Calculated properties

Formula; Method; ETS − EIS, with the reactants adsorbed separately as the initial state [eV]
the reaction OCHCH2CO* + O* → OCCH2CO* + OH* on Ir(100); RPBE//rev-vdW-DF2; 0.79